Simulation summary

amorphous In-Ga-Zn oxide (In:Ga:Zn = 2:3:1), In atom (with a share of the trapped electrons; neighbours O at 2.12, 2.19, 2.23 and 2.45 Å; nearest metal In at 2.75 Å; 2.91 Å from the defect) at interstitial H (charge -1; as a hydroxyl; nearest metals Ga at 2.5 Å, In at 2.7 Å, Ga at 2.9 Å, In at 2.9 Å and Ga at 3.1 Å)
functional: LAK on r²SCAN geometries
remark: such values missed their lab check, which had only other elements; a learned potential made the glass; metals trap two of the electrons, and in HSE06 such forms are almost never as stable as charge +1
¹¹⁵In nuclear quadrupole coupling constant (C_Q): -405 MHz
η$_{Q}$: 0.42

Cl on O's site in amorphous In-Ga-Zn oxide (In:Ga:Zn = 1:1:2), mean over sites
functional: HSE06
remark: a learned potential made the glass; not checked against measurements; the sites that gave a value needn't be typical
Fermi level, counted upwards from the conduction band minimum, at which the ion takes two electrons and parts into a neutral O vacancy and a distant ion (charge +1): 0.34 eV

m-ZrO$_{2}$(-111) surface hydroxylated with 4.5 bridge-bonded OH per nm², reaction O-H* + SiH2Cl2 → O-SiH2Cl* + HCl (first ligand exchange), 1.33 nm² cell
functional: RPBE//r²SCAN+rVV10
remark: r2SCAN+rVV10 missed its lab check on barriers; a higher saddle may lie on the way; the saddle covers only part of the step
activation energy from the adsorbed state: 0.26 eV
apparent activation energy (TS relative to the separated reactants): -0.06 eV
maximum uphill energy along the full pathway through desorption, from any state to any later one: 0.84 eV

m-Hf$_{0.5}$Zr$_{0.5}$O$_{2}$ (001) slab in vacuum (P21/c, 6 cation layers), Hf and Zr in alternate planes, 2×1 cell, bare, doped with 2 La for Hf and 1 O vacancy per 53 Å² cell, dopants in the second cation layer at the face with the lower vacuum level before doping
functional: r²SCAN+rVV10
remark: not checked against measurements; the doped film is only metastable
average effective coordination number (ECN) of lanthanum atoms: 6.25
average La bond length: 2.434 angstrom
mean La Bader charge: 2.13 e
minimum La–La separation: 3.68 angstrom
shortest La–vacancy distance d(La–V_O): 1.66 angstrom
mean change in the vectors of bonds distant from the dopant sites: 0.05 angstrom

pristine (100) facet of TiN, one impact of a neutral 25 eV Cl atom, incident along the normal, aimed at a point 0.1 Å from the highest Ti atom, on a line that passes 0.10 Å from Ti 0.2 Å below the top and 0.10 Å from N 2.2 Å below the top, slab at 0 K
functional: r²SCAN molecular dynamics
remark: not checked against measurements; one trajectory, not a mean
number of substrate bonds left broken: 0.00

AlN, C$_\text{N}$-Si$_\text{Al}$ associate, charge +1, spin 1/2, about Cs symmetry, nucleus: Al with 3 N at 1.87 to 1.91 Å and 1 C at 1.99 Å, 1.99 Å from the atom with the most spin, mean of 2 alike
functional: PBEsol on HSE06 geometries
remark: the isotropic part lacks core polarization
a$_{iso}$(²⁷Al): -13.8 MHz
²⁷Al dipolar hyperfine coupling b (A$_{∥}$ = a$_{iso}$ + 2b): 2.86 MHz

Mn_Al at the 180° (11-20) domain wall in wurtzite AlN, the armchair inversion boundary, charge -1, one defect per 107 Å² of wall
functional: PBEsol on r²SCAN+rVV10 geometries
remark: not checked against measurements; uncorrected for its images' field, which can attract the wall
defect binding energy at the domain wall, where positive values favor binding: 0.013 eV
absolute domain-to-domain energy difference of the defect: 0.000 eV

Cu (space group Fm-3m), ordered alloy with Be on 1 of 16 Cu sites, neutral Cu15Be cell of symmetry Im-3m, in tension along [110], other stresses relaxed
functional: r2SCAN
interatomic distance of the most elongated Cu-Be neighbor pair at 0% strain in tension: 2.486 angstrom
interatomic distance of the most elongated Cu-Be neighbor pair at 1% strain in tension: 2.518 angstrom
interatomic distance of the most elongated Cu-Be neighbor pair at 2.5% strain in tension: 2.569 angstrom
interatomic distance of the most elongated Cu-Be neighbor pair at 5% strain in tension: 2.654 angstrom
interatomic distance of the most elongated Cu-Be neighbor pair at 6.2% strain in tension: 2.697 angstrom
interatomic distance of the most elongated Cu-Be neighbor pair at 7.5% strain in tension: 2.740 angstrom

clean Mo(110), band of the in-plane vibration of H bonded to three Mo (the higher in wavenumber of 2 such; one mode per cell) at the reacting site before the step Et* + H* → C2H6 (earlier: C2H6 dissociates at a bond to H), 1.1 nm² cell
functional: r²SCAN+rVV10
remark: not checked against measurements
integrated IR absorption intensity per cell, polarised along the surface normal: 0.1 km/mol

N at a subsurface interstitial site of Al-terminated θ-CuAl$_{2}$(001), the most weakly bound atom of an adsorbed layer of 9.6 N atoms/nm² (7 per cell), with the others left on the surface, most stable site 2.15 to 5 Å deep
functional: RPBE on rescaled rev-vdW-DF2 geometries
remark: the same calculation in rev-vdW-DF2 missed its lab check on pure metals; the layer reconstructs the surface, and other reconstructions may be lower; a whole plane shifted sideways, so it may depend on the slab's size; metastable, as a structure with another adatom moved lies lower; reference state: metastable, as a structure with another adatom moved lies lower
E$_{rel}$ with respect to N_ads: -0.37 eV

Si, Au$_\text{Si}$-Mn$_\text{i}$ associate, charge 0, spin 2, about Cs symmetry, nucleus: Si with 4 Si at 2.33 to 2.36 Å, 4.83 Å from the atom with the most spin, mean of 2 alike
functional: PBEsol on HSE06 geometries
remark: sensitive to the k-mesh; the isotropic part lacks core polarization
Si-29 contact hyperfine constant: -9.42 MHz
²⁹Si dipolar hyperfine coupling T (A∥ = a$_{iso}$ + 2T): -1.10 MHz

WSe$_{2}$ (2H polytype, P63/mmc) containing 3.2×10²⁰ P atoms per cm³ on 1% of its Se lattice sites, bulk layered crystal, periodic array of neutral dopants, at the undoped r2SCAN+rVV10 lattice, no spin-orbit coupling
functional: TASK on r²SCAN+rVV10 geometries
remark: not checked against measurements
Fermi level depth below the valence band maximum (undoped host, rigid-band approximation, same hole concentration): 0.210 eV
N(E$_{F}$) of the undoped host with rigid bands at the same hole concentration: 2.4e+21 per eV per cm³

silanol-terminated alpha-quartz SiO$_{2}$(0001) (9.7 OH nm⁻², all geminal), ordered monolayer of the silanetriol C11H27NO3Si (O-H* + R-Si(OH)3 → O-Si(OH)2R* + H2O, R = 11-aminoundecyl)
functional: optB88-vdW on rev-vdW-DF2 geometries
remark: not checked against measurements; the silanes aren't cross-linked; a small difference, which magnifies errors; at one density or more, includes a rearrangement of the surface
ΔE per added molecule (3.25 → 4.87 molecules/nm², ΔE < 0 favorable): -2.0 eV

aminated monoclinic HfO2(001), with 3.8 bridging NH2 and 3.8 bridging OH per nm², surface O atom (bonded to H and 2 Hf; donating an H bond to F; 0.4 Å below the adsorbate-free surface's top heavy atom) beside reacted MoF6 (split into F5Mo (on O) and F (on Hf)), coverage 0.95 per nm²
functional: PBEsol ΔSCF on r²SCAN+rVV10 geometries
remark: its lab check passed, but had no case like this; the surface is metastable, as it has a lower form; other products may be lower
O 1s binding energy (referenced to the vacuum level of the adsorbate-free surface, calibrated to one measured line): 536.16 eV
XPS chemical shift of O 1s from the substrate component: 1.35 eV

unsupported 6-cation-layer ZrO$_{2}$ (001) slab cleaved from the antipolar Pbca phase, indexed on a 10.1 × 5.3 × 5.1 Å cell, bare, doped with 1 Sr for Zr and 1 O vacancy per 53 Å² cell, dopants in the second cation layer
functional: r²SCAN+rVV10
remark: not checked against measurements; includes a lasting rearrangement of the host
E$_{sol}$ (from rock-salt SrO, releasing m-ZrO$_{2}$): -0.180 eV per Sr
change in vacuum-level offset upon doping (face nearer the dopants minus far face): 1.95 eV

NH$_{2}$NH* on Rh(111) at an EtCp precoverage of 1.9 nm⁻², 1.57 nm² cell
functional: r²SCAN+rVV10//rev-vdW-DF2
remark: the same calculation in rev-vdW-DF2 missed its lab check on clean surfaces; the slab's lower magnetic state isn't used; the clean surface's cell may differ in width
adsorption energy penalty vs. the clean surface (positive = weaker binding): 0.61 eV

Ga$_{2}$O$_{3}$ (amorphous), O atom (neighbours Ga at 1.85 Å (which has 5 O), Ga at 1.87 Å (4 O), Ga at 1.91 Å (3 O); 5.02 Å from the defect) at an O vacancy holding one H (charge 0; as H on metal; the missing O was bonded to 3 Ga; nearest metals Ga at 1.9 Å, Ga at 2.1 Å, Ga at 2.1 Å, Ga at 3.1 Å and Ga at 3.6 Å)
functional: HSE06 on r²SCAN geometries
remark: a learned potential made the glass; this form is never the stable one in HSE06
N$_{s}$↑ − N$_{s}$↓ in the atom's PAW sphere: 0.013 electrons
p-orbital spin population in the atom's PAW sphere: 0.048 electrons

reaction of MoOCl$_{4}$ with PH$_{3}$ to form MoO(PH$_{2}$)Cl$_{3}$ and HCl in the gas phase
functional: transition-state theory with Eckart tunneling on r²SCAN-D4//ωB97X-D3(BJ)
remark: the same calculation in ωB97M-V missed its lab check on rates
base-10 logarithm of the limiting high-pressure rate constant k$_{∞}$ in cm³ molecule⁻¹ s⁻¹ at 100 °C: -21.6
base-10 logarithm of the limiting high-pressure rate constant k$_{∞}$ in cm³ molecule⁻¹ s⁻¹ at 200 °C: -19.9
base-10 logarithm of the limiting high-pressure rate constant k$_{∞}$ in cm³ molecule⁻¹ s⁻¹ at 300 °C: -18.8
base-10 logarithm of the limiting high-pressure rate constant k$_{∞}$ in cm³ molecule⁻¹ s⁻¹ at 400 °C: -17.9

amorphous phase of GeS$_{2}$, one triplet O2 molecule, at one cell's bottleneck, centred 2.42 Å from the nearest atom of the undisturbed glass, closest contact O to S 2.94 Å
functional: PBE0-D3(BJ) on r²SCAN+rVV10 geometries
remark: not checked against measurements; a learned potential made the glass; the search can miss sites where the gas takes an electron or reacts; the top is approximate, as no saddle converged
E$_{TS}$ − E$_{gas}$ for permeation (TS: highest point of the easiest path through the glass, gas: free-gas reference state): 0.48 eV
bottleneck energy of the easiest diffusion path through the glass, relative to the most stable site: 0.65 eV

elementary step CH$_{3}$C* + O* → CH$_{2}$C* + OH* on Ir(100)
functional: harmonic transition-state theory on r²SCAN+rVV10//rev-vdW-DF2
remark: the same calculation in rev-vdW-DF2 missed its lab check on barriers
200 °C forward rate constant per site at unit coverages, log10(k/s⁻¹): 2.7
300 °C forward rate constant per site at unit coverages, log10(k/s⁻¹): 4.3
400 °C forward rate constant per site at unit coverages, log10(k/s⁻¹): 5.4
log10 of the site-normalized backward rate constant in s⁻¹ at unit coverages, 300 °C: 5.0

dissociative ionization of isolated SnF(hexamethyldisilazide) by electron impact, forming SnF plus a rearranged hexamethyldisilazide cation and 2 electrons, hmds: bis(trimethylsilyl)amido
functional: B2GP-PLYP-D3(BJ)//ωB97X-D3(BJ)
remark: not checked against measurements
0 K thermochemical threshold energy: 9.30 eV

reaction Co(tmeda)Cl2* → CoCl2* + tmeda* on Si-terminated CoSi2(111) precovered with 8.1 H per nm², 1.49 nm² cell, tmeda: tetramethylethylenediamine
functional: RPBE//rev-vdW-DF2
remark: an adsorbed state may be short-lived; it may split as it lands; the layer has a lower arrangement that the search missed
forward activation barrier from the adsorbed reactant: 0.51 eV

In-Ga-Zn oxide (amorphous, 2:1:2 metal atomic ratio), O atom (neighbours Zn at 2.01 Å (which has 4 O), In at 2.10 Å (4 O), In at 2.23 Å (5 O), In at 2.28 Å (6 O)), defect-free, quenched sample 6, 1 eV broadening, energy scale calibrated to ZnO's measured peak
functional: r²SCAN with half a core hole
remark: not checked against measurements; a learned potential made the glass
peak absorption cross section at the oxygen K edge (1st peak out of 3): 1.23 Mb
σ$_{abs}$ at O K-edge peak 2 of 3: 0.93 Mb
peak absorption cross section σ$_{peak}$ at the oxygen K edge (3rd peak out of 3): 0.58 Mb

4H-SiC(0001), with one H on each top Si atom, after replacing 9.2 H per nm² by Br, reaction H(surface) + HBr(g) → Br(surface) + H2(g), 0.98 nm² cell
functional: (RPA+rSE)@PBEsol//r²SCAN+rVV10
remark: r2SCAN+rVV10 missed its lab check on metals; a rebuilt layer, which a real surface needn't reach; on the hexagonally stacked one of this polytype's two terraces
ΔE$_{r}$ averaged over coverage from 0 to this value: -0.44 eV